Computed values

We ran SevenNet-0 (machine-learned potential) on YHf2N3 (space group P-3m1) (-2% uniaxial strain along [0001]) and found that its minimum optical phonon frequency ω$_{min}$ at the Γ point (imaginary modes negative) is 81.99 cm^-1.